First-principles data

Q: What does r2SCAN give for hexagonal Fe6V7B8 [P6/m]?
A: The largest sphere-integrated spin magnetic moment is 1.64 μ_B.

Q: What does r2SCAN give for tetragonal Rh4CrMg3 [P4/mmm]?
A: The largest sphere-integrated spin magnetic moment is 2.68 μ_B.

Q: What does r2SCAN give for cubic InMnRh2 [Fm-3m]?
A: The largest sphere-integrated spin magnetic moment is 4.03 μ_B.

Q: What does r2SCAN+U give for monoclinic CoZnSr3O6 [C2/c]?
A: The largest sphere-integrated spin magnetic moment is 1.01 μ_B, the avg. spin splitting (VBM − 1 eV to VBM) is 0.017 eV, the average spin splitting in the lowest 1 eV of unoccupied states is 0.020 eV and the stabilization energy of the best altermagnetic state over the best competing magnetic state is 0.0 meV per magnetic atom.